Simulation summary

Within r2SCAN meta-GGA, the (135) In₂NiYb surface (Cmcm) is found to have an adsorption energy of intact CH₄ (r²SCAN) of -0.27 eV.